First-principles data

We ran optB88-vdW//rev-vdW-DF2 on AlCl3 adspecies on the Al termination of NiAl(100) (remark: the same calculation in rev-vdW-DF2 missed its lab check on binding energies) and found that its harmonic ΔG_ads at 200 °C, 10 Pa is -1.55 eV, its harmonic ΔG_ads at 300 °C, 10 Pa is -1.31 eV and its harmonic ΔG_ads at 400 °C, 10 Pa is -1.06 eV.
When AlF2I adspecies on the Al termination of Ni2Al3(10-11) is calculated with r²SCAN+rVV10//rev-vdW-DF2 (remark: the same calculation in rev-vdW-DF2 missed its lab check on binding energies), the harmonic ΔG_ads at 200 °C, 10 Pa is -1.56 eV, the harmonic ΔG_ads at 300 °C, 10 Pa is -1.30 eV and the harmonic ΔG_ads at 400 °C, 10 Pa is -1.04 eV.
We ran rev-vdW-DF2 on iPr-dad adsorbed on Ni/Si-terminated NiSi(010) (axes b < a < c) (iPr-dad: 1,4-diisopropyl-1,4-diazabutadiene) (remark: this method missed its lab check on binding energies) and found that its harmonic ΔG_ads at 200 °C, 10 Pa is -1.69 eV, its harmonic ΔG_ads at 300 °C, 10 Pa is -1.37 eV and its harmonic ΔG_ads at 400 °C, 10 Pa is -1.05 eV.
When cyclo[C(CH3)(SiCl3)CHCHCHCH]/ScSi(010), Sc/Si termination, axes c < a < b is calculated with r²SCAN+rVV10//rev-vdW-DF2 (remark: the same calculation in rev-vdW-DF2 missed its lab check on binding energies; some starts fell apart, so it may be short-lived), the harmonic ΔG_ads at 200 °C, 10 Pa is -0.13 eV, the harmonic ΔG_ads at 300 °C, 10 Pa is 0.17 eV and the harmonic ΔG_ads at 400 °C, 10 Pa is 0.46 eV.